DFT results

At the HSE06 level, the vacancy–B complex (V_{Ga}–B_{Ga}) in wurtzite gallium nitride (charge 0, spin 3/2, about C1 symmetry, nucleus: Ga with 4 N at 1.92 to 2.00 Å, 2.0 Å from the atom with the most spin) (remark: the isotropic part lacks core polarization) shows a ⁶⁹Ga A-tensor eigenvalue of least magnitude of -29.6 MHz, a ⁶⁹Ga principal hyperfine coupling constant (second largest in magnitude) of -31.8 MHz and a principal value of A(⁶⁹Ga) with the greatest magnitude of -33.6 MHz.
According to HSE06, a Ga-site vacancy in beta-gallium(III) oxide [No. 12] (charge -2, spin 1/2, on the Ga site with 4 O at a mean 1.84 Å, about Cs symmetry, nucleus: Ga with 6 O at 1.91 to 2.11 Å, 1.98 Å from the atom with the most spin, mean of 2 alike) (remark: the state is in doubt; the isotropic part lacks core polarization) has a ⁶⁹Ga A-tensor eigenvalue of least magnitude of -83.0 MHz, a ⁶⁹Ga principal hyperfine coupling constant (second largest in magnitude) of -83.5 MHz and a principal value of A(⁶⁹Ga) with the greatest magnitude of -85.3 MHz.
According to HSE06, the H–vacancy complex (H_{i}–V_{In}) in InGaZnO4 (IGZO) [No. 10] (Ga and Zn ordered in rows, charge -1, spin 1/2, on the In site with 6 O at a mean 2.19 Å, about Cs symmetry, nucleus: Ga with 5 O at 1.87 to 2.17 Å, 4.8 Å from the atom with the most spin, mean of 2 alike) (remark: the isotropic part lacks core polarization) has a ⁶⁹Ga A-tensor eigenvalue of least magnitude of -2.67 MHz, a ⁶⁹Ga principal hyperfine coupling constant (second largest in magnitude) of -3.27 MHz and a principal value of A(⁶⁹Ga) with the greatest magnitude of -3.33 MHz.